Formula	Space group	System	Theory	Remark	Result
intermetallic IrPt2Al3	Fmmm	-	LDA	-	mean density of states in a window of roughly ±0.4 eV centred on EF 0.228 states/eV per atom
potassium scandium sulfide (KScS2)	R-3m	-	HSE06	-	computed Eg^dir 3.713 eV
intermetallic ZrMoZn4	F-43m	neutral antisite zirconium on the zinc sublattice (ZrZn), calculated in a cell of 24 atoms	vdW-DF-cx	doubtful: the average over energy may be far from the value at the Fermi level itself, and can even change the other way	mean density of states in a window of roughly ±0.4 eV centred on EF 0.592 states/eV per atom
tantalum niobium titanium carbide (Ta2Nb2TiC5)	C2/m	-	TPSS	-	mean density of states in a window of roughly ±0.4 eV centred on EF 0.322 states/eV per atom
LaY4As5	C2/m	(100) surface, 11.9 Å film	r2SCAN	-	avg. NN distance rNN 2.790 Å; slab thickness between the outermost nuclei 10.75 Å; minimum atomic pair distance r_min 2.676 Å
Pd2NiAu3Sn6	C2/m	(110) surface, 12.1 Å film	PBEsol	-	mean density of states in a window of roughly ±0.2 eV centred on EF 0.522 states/eV per atom
Mg2PtPd3	Cmmm	neutral Pd vacancy (next to 4 Mg, 4 Pd and 4 Pt), 36-atom cell	r2SCAN+D3(BJ)-ATM	-	mean density of states in a window of roughly ±0.4 eV centred on EF 0.455 states/eV per atom
LaCr6S8	R-3	P substituting for S (3-fold site), 1 in 16	HSE06	-	mean density of states in a window of roughly ±0.4 eV centred on EF 0.219 states/eV per atom
CrCs4SSe3	Cm	-	HSE06	-	computed band gap 2.01 eV
Ge2Se10Sn3	C2/m	isolated sheet, 1L nanosheet	HSE06+D3(BJ)	-	computed Eg^dir 0.928 eV
potassium osmium bromide (K2OsBr6)	C2/m	(001) facet, film thickness 17.8 Å	r2SCAN	-	ionization potential (IP) 5.25 eV
ytterbium fluoride (YbF3)	-	(010)-cut slab, approximately 10 Å thick	PBEsol	-	electron work function 8.36 eV
CuN6O12PbTl2	Fmmm	neutral antisite copper on the thallium sublattice (CuTl), calculated in a cell of 44 atoms	r2SCAN	-	total magnetization of the cell 2 Bohr magnetons; maximum local spin moment 0.526 Bohr magnetons
intermetallic Ag9In2Bi	P4/mmm	neutral native indium interstitial (In_i), 24-site supercell, all Δμ = 0 relative to the elemental phases	rev-vdW-DF2	doubtful: it includes the strain energy of another functional's geometry	formation energy E_f 2.34 eV
BaScAuTe3	Cmcm	-	PBEsol	-	unit-cell parameter a 4.332 Å; unit-cell edge length b 14.60 Å; lattice parameter c 11.04 Å; ρ 7.254 g/cm³; avg. NN distance rNN 2.887 Å; minimum atomic pair distance r_min 2.715 Å
intermetallic MoRu2	-	(0001)-cut slab, thickness of about 13 Å, with substitution of the outermost Ru by Ni	HSE06	-	electron work function 4.01 eV
GeSi4Sn5	Cm	-	HSE06	doubtful: it includes the strain energy of another functional's geometry	mixing energy relative to SnGe and SnSi in the Cm structure 7.033 meV/atom
manganese palladium oxide (MnPdO4)	C2/m	isolated sheet, 2-layer	mTASK	not the ground state	total magnetic moment per atom 0.50 μ_B/atom
As2SSc3(010)	Immm	film thickness 5.3 Å	MS-PBEl	doubtful	electron work function 3.30 eV
Ce2HLiO3	Immm	-	HSE06	-	total magnetic moment per atom 0.29 μ_B/atom
Mo2S2SeTe	Imm2	-	PET-MAD-S 1.6 (machine-learned potential)	-	volume 20.9 Å^3/atom
intermetallic Ti4CuGa5(110)	P4/m	film thickness 4.4 Å	LDA	-	electron work function 3.88 eV
Hg3MgSe2Te2	Cmm2	-	PBEsol	-	computed ε(lowest unoccupied) − ε(highest occupied) 0.000 eV
indium gold antimonide (InAu2Sb)	P4/mmm	(110) facet, film thickness 11.2 Å	PBEsol	doubtful: this method may have relaxed the cell to another structure than the given one	surface energy per unit area 0.47 J/m2